First-principles data

r2SCAN+rVV10//rev-vdW-DF2 run on reaction Rh(C2H4)2(acac)* → Rh(CH3C(O)CHC(CH2)O)(C2H4)2* + H* on Rh(111) precovered with 11.4 Al per nm², 1.57 nm² cell, acac: acetylacetonate (remark: the same calculation in rev-vdW-DF2 missed its lab check on clean surfaces' barriers; the layer has a lower arrangement that the search missed; the barrier may be far too high, as the path may not begin at the reactant's lowest pose; the surface itself rearranges; the search may have missed a lower arrangement of the layer; the slab's lower magnetic state isn't used) finished: energy of the transition state relative to the gas-phase reactant = -3.18 eV
r2SCAN+rVV10//rev-vdW-DF2 run on the reaction RhCl(CO)2* → RhCl(CO)* + CO* on Al/Rh-terminated RhAl(110) precovered with 15.8 Al per nm², 1.01 nm² cell (remark: the same calculation in rev-vdW-DF2 missed its lab check on clean surfaces' barriers; the barrier may be far too high, as the path may not begin at the reactant's lowest pose; the saddle has no imaginary mode on a rigid slab; the surface itself rearranges) finished: energy of the transition state relative to the gas-phase reactant = -3.54 eV
r2SCAN+rVV10//rev-vdW-DF2 run on the reaction NbBr5* → NbBr4* + Br* on Si-terminated NbSi2(10-12) precovered with 5.2 I per nm², 1.53 nm² cell (remark: the same calculation in rev-vdW-DF2 missed its lab check on clean surfaces' barriers; the saddle has no imaginary mode on a rigid slab; the surface itself rearranges; the layer rearranges into a higher form than its reference, and a lower one may exist) finished: energy of the transition state relative to the gas-phase reactant = 0.30 eV
RPBE//rev-vdW-DF2 run on SiH₃N(CH₃)₂* dissociation into SiH₂N(CH₃)₂* and H* on the Si-terminated (112) surface of tetragonal MoSi₂ with 5.6 preadsorbed I atoms per nm², cell cross-section 1.24 nm^2 (remark: the surface itself rearranges; the layer rearranges into a higher form than its reference, and a lower one may exist; the search may have missed a lower arrangement of the layer; any barrier to entering the layer is left out) finished: energy of the transition state relative to the gas-phase reactant = 2.29 eV
RPBE//rev-vdW-DF2 run on the reaction Pt(CH3)2(CO)2* → Pt(CH3)2(CO)* + CO* on Si-terminated PtSi(011) (axes b < a < c) precovered with 17.7 Pt per nm², 1.58 nm² cell finished: energy of the transition state relative to the gas-phase reactant = -0.69 eV
optB88-vdW//rev-vdW-DF2 run on reaction SiH3CH3* → CH3* + SiH3* on Si-terminated MnP-type RhSi(011) (axes b < a < c) precovered with 10.1 F per nm², cell cross-section 1.58 nm^2 (remark: the same calculation in rev-vdW-DF2 missed its lab check on clean surfaces' barriers; the layer has a lower arrangement that the search missed; the saddle has no imaginary mode on a rigid slab; the surface itself rearranges; counts from the reactant's rearranged layer; the top may be too high, as its layer is in a higher form than the reactant's; may include a further rebuilding of the surface) finished: energy of the transition state relative to the gas-phase reactant = 1.00 eV
rev-vdW-DF2 run on reaction SiH3CH3* → CH3* + SiH3* on Ru/Si-terminated CsCl-type RuSi(110) precovered with 7.2 Cl per nm², cell cross-section 0.97 nm^2 (remark: this method missed its lab check on clean surfaces' barriers; the barrier may be too high, as the path starts above the reactants' lowest state; the surface itself rearranges; the layer rearranges into a higher form than its reference, and a lower one may exist) finished: energy of the transition state relative to the gas-phase reactant = 0.51 eV, energy of the transition state less that on the clean surface, both relative to the gas = 0.77 eV
rev-vdW-DF2 run on the reaction Ru(acac)2(CO)2* → Ru(CH3C(O)CC(CH3)O)(acac)(CO)2* + H* on Al-terminated RuAl(100) precovered with 14.9 Al per nm², 1.61 nm² cell, acac: acetylacetonate (remark: this method missed its lab check on clean surfaces' barriers; the layer is metastable) finished: energy of the transition state relative to the gas-phase reactant = 0.07 eV
r2SCAN+rVV10//rev-vdW-DF2 run on reaction Ru(EtCp)2* → Ru(EtCp)* + (EtCp)* on Ru(10-15) precovered with 5.9 NH per nm², cell cross-section 1.69 nm^2 (remark: the same calculation in rev-vdW-DF2 missed its lab check on clean surfaces' barriers; the barrier may be too high, as the path starts above the reactants' lowest state; the layer rearranges into a higher form than its reference, and a lower one may exist; the search may have missed a lower arrangement of the layer) finished: energy of the transition state relative to the gas-phase reactant = -1.09 eV, energy of the transition state less that on the clean surface, both relative to the gas = 2.47 eV
optB88-vdW//rev-vdW-DF2 run on reaction H2* → 2 H* on Ni/Si-terminated NiSi(111) precovered with 1.9 (EtCp) per nm², cell cross-section 1.54 nm^2 (remark: the same calculation in rev-vdW-DF2 missed its lab check on clean surfaces' barriers; any barrier to entering the layer is left out) finished: energy of the transition state relative to the gas-phase reactant = 0.22 eV
optB88-vdW//rev-vdW-DF2 run on surface reaction SiHCl₃* → SiCl₃* + H* on silicon-terminated TaSi₂(101̄2) precovered with 7.9 CH₃/nm², cell cross-section 1.53 nm^2 (remark: the same calculation in rev-vdW-DF2 missed its lab check on clean surfaces' barriers; the layer has a lower arrangement that the search missed; the surface itself rearranges; the barrier may be too low, as DFT didn't follow the whole path) finished: energy of the transition state relative to the gas-phase reactant = 0.60 eV
rev-vdW-DF2 run on reaction Sc(MeCp)3* → Sc(cyclo[C(CH2)CHCHCHCH])(MeCp)2* + H* on Al/Sc-terminated Al3Sc(111) precovered with 2.0 (MeCp) per nm², cell cross-section 2.03 nm^2 (remark: this method missed its lab check on clean surfaces' barriers; the surface itself rearranges; any barrier to entering the layer is left out) finished: energy of the transition state relative to the gas-phase reactant = -0.03 eV
optB88-vdW//rev-vdW-DF2 run on CH₃CH(CH₃)OH(ads) → CH₃CH(CH₃)O(ads) + H(ads) on Mo(110) at a C₆H₆ precoverage of 1.7 nm⁻², cell cross-section 1.75 nm^2 (remark: the same calculation in rev-vdW-DF2 missed its lab check on clean surfaces' barriers; any barrier to entering the layer is left out) finished: energy of the transition state relative to the gas-phase reactant = -0.73 eV
RPBE//rev-vdW-DF2 run on surface reaction CH₃CH₂I_ads → CH₃CHI_ads + H_ads on Ir(111) with 4.8 × 10¹⁴ cm⁻² of preadsorbed I, cell cross-section 1.03 nm^2 finished: energy of the transition state relative to the gas-phase reactant = 1.98 eV, energy of the transition state less that on the clean surface, both relative to the gas = 1.15 eV
rev-vdW-DF2 run on reaction Co(tmeda)Cl2* → Co(CH3N(CH2)CH2CH2N(CH3)CH3)Cl2* + H* on Si-terminated CoSi2(111) precovered with 6.1 I per nm², 1.49 nm² cell, tmeda: tetramethylethylenediamine (remark: this method missed its lab check on clean surfaces' barriers; the layer rearranges into a higher form than its reference, and a lower one may exist; the search may have missed a lower arrangement of the layer; the barrier may be too low, as DFT didn't follow the whole path) finished: energy of the transition state relative to the gas-phase reactant = 0.54 eV
RPBE//rev-vdW-DF2 run on the reaction TiI4* → TiI3* + I* on Al-terminated Al3Ti(110) precovered with 17.1 H per nm², 1.4 nm² cell (remark: the search may have missed a lower arrangement of the layer; the top lies below the separated reactants or products) finished: energy of the transition state relative to the gas-phase reactant = 0.05 eV, energy of the transition state less that on the clean surface, both relative to the gas = 1.05 eV
optB88-vdW//rev-vdW-DF2 run on splitting of surface-bound Co(CH₂CHCH₂)(CO)₃ into surface-bound Co(CH₂CHCH)(CO)₃ and H on the Co/Si-terminated (100) face of CoSi already carrying 20.5 adsorbed cobalt atoms per square nanometer, cell cross-section 1.56 nm^2 (remark: the same calculation in rev-vdW-DF2 missed its lab check on clean surfaces' barriers; DFT didn't follow the whole path) finished: energy of the transition state relative to the gas-phase reactant = -2.94 eV
optB88-vdW//rev-vdW-DF2 run on reaction TiCpCl3* → TiCpCl2* + Cl* on Al-terminated γ-TiAl(110) precovered with 17.5 Al per nm², cell cross-section 1.37 nm^2 (remark: the same calculation in rev-vdW-DF2 missed its lab check on clean surfaces' barriers) finished: energy of the transition state relative to the gas-phase reactant = -1.26 eV
r2SCAN+rVV10//rev-vdW-DF2 run on bond scission Ni(CH₂CHCH₂)₂* → Ni(CH₂CHCH₂)(CH₂CHCH)* + H* on the δ-Ni₂Si(100) slab (b < a < c) terminated in Ni and precovered with 22.9 Ni per nm², cell cross-section 1.05 nm^2 (remark: the same calculation in rev-vdW-DF2 missed its lab check on clean surfaces' barriers; may include the slab's own magnetism; the program warned about an electronic state) finished: energy of the transition state relative to the gas-phase reactant = -3.35 eV, energy of the transition state less that on the clean surface, both relative to the gas = -0.74 eV
RPBE//rev-vdW-DF2 run on elementary step CoCl₂* → CoCl* + Cl* on CoAl(110) (Al/Co termination, Co precoverage 17.6 nm⁻²), cell cross-section 0.91 nm^2 (remark: the barrier may be too high, as the path starts above the reactants' lowest state; may include the slab's own magnetism) finished: energy of the transition state relative to the gas-phase reactant = -1.95 eV
r2SCAN+rVV10//rev-vdW-DF2 run on reaction Ni(CH2CHCH2)(Cp)* → Ni(cyclo[CCHCHCHCH])(CH2CHCH2)* + H* on Si-terminated NiSi2(111) precovered with 5.2 CH2CHCH2 per nm², cell cross-section 1.15 nm^2 (remark: the same calculation in rev-vdW-DF2 missed its lab check on clean surfaces' barriers; the layer has a lower arrangement that the search missed; the saddle has no imaginary mode on a rigid slab; the surface itself rearranges; counts from the reactant's rearranged layer; the search may have missed a lower arrangement of the layer; a lower path may have been missed) finished: energy of the transition state relative to the gas-phase reactant = 2.01 eV
RPBE//rev-vdW-DF2 run on reaction AlCpI2* → AlCpI* + I* on Al-terminated Ni2Al3(10-11) finished: energy of the transition state relative to the gas-phase reactant = -1.21 eV
RPBE//rev-vdW-DF2 run on reaction Ni(CH2CHCH2)(Cp)* → Ni(Cp)* + CH2CHCH2* on Al/Ni-terminated NiAl(110) precovered with 10.7 H per nm², cell cross-section 0.94 nm^2 (remark: DFT didn't follow the whole path) finished: energy of the transition state relative to the gas-phase reactant = 1.27 eV
RPBE//rev-vdW-DF2 run on reaction Ti(N(CH3)2)2Cl2* → Ti(N(CH3)2)2Cl* + Cl* on Si-terminated C54-TiSi2(111) precovered with 8.8 Cl per nm², cell cross-section 1.36 nm^2 (remark: the barrier may be too high, as the path starts above the reactants' lowest state; the saddle has no imaginary mode on a rigid slab; the surface itself rearranges; counts from the reactant's rearranged layer; the top may be too high, as its layer is in a higher form than the reactant's; the search may have missed a lower arrangement of the layer; may include a further rebuilding of the surface) finished: energy of the transition state relative to the gas-phase reactant = 3.67 eV